PET-OMat-S (machine-learned potential) run on rhombohedral BiKS₂ (space group #166) finished: ΔH_f = -0.8 eV per atom
DFT (PBEsol) run on rock-salt TiN finished: ν_H = 0.241, polycrystalline P-wave velocity = 9.983 km s⁻¹, transverse wave speed c_T in a polycrystalline solid = 5.832 km s⁻¹, elastic-constant Debye temperature T_D = 915.5 K [experiment: Poisson's ratio 0.19 (cubic), longitudinal speed of sound 9.4 km/s (Brillouin scattering), transverse speed of sound 5.72 km/s (Brillouin scattering), Debye temperature 636 K (B1, calorimetric, computed per mole of metal atoms only, low-temperature specific heat)]